Calculated properties

- MoO3(C7H4O3)(H2O)²⁻ ion in water solution, distorted octahedral, singlet, ligand bound by 1 carboxyl O and 1 phenolic O; ligand, in any protonation state: salicylate: ωB97M-V/SMD//B3LYP-D4 with no outer waters HOMO energy level (E_HOMO) -8.118 eV, E_LUMO (possibly a diffuse state) 0.882 eV, ΔE_solv (continuum model) -837.6 kJ mol⁻¹, electric dipole moment μ (centre-of-mass origin) 15.88 D
- Zr(C2H4NO2)(OH)(H2O)4²⁺ (aq), pentagonal bipyramidal, singlet, ligand bound by 1 O on N and 1 carbonyl O, protonated at amide N; ligand, in any protonation state: acetohydroxamate: ωB97M-V/SMD//B3LYP-D4 with no outer waters HOMO energy level (E_HOMO) -9.651 eV, E_LUMO (possibly a diffuse state) 0.377 eV, ΔE_solv (continuum model) -898.8 kJ mol⁻¹, electric dipole moment μ (centre-of-mass origin) 13.46 D
- aqueous [Fe(C6H5O2)(H2O)4]⁺, octahedral, quintet, ligand bound by 1 phenolic O and 1 phenolic OH, protonated at coordinated phenolic O; ligand, in any protonation state: catecholate: ωB97M-V/SMD//B3LYP-D4 with no outer waters HOMO energy level (E_HOMO) -7.825 eV, E_LUMO (possibly a diffuse state) 0.457 eV, ΔE_solv (continuum model) -345.4 kJ mol⁻¹, electric dipole moment μ (centre-of-mass origin) 11.46 D
- monocation [Pb(HSO4)(H2O)5]⁺ in water solution, roughly octahedral, singlet, ligand bound by 1 sulfuryl O, protonated at sulfuryl O; ligand, in any protonation state: sulfate: ωB97M-V/SMD//B3LYP-D4 with no outer waters HOMO energy level (E_HOMO) -10.481 eV, E_LUMO (possibly a diffuse state) 0.502 eV, ΔE_solv (continuum model) -507.9 kJ mol⁻¹, electric dipole moment μ (centre-of-mass origin) 22.88 D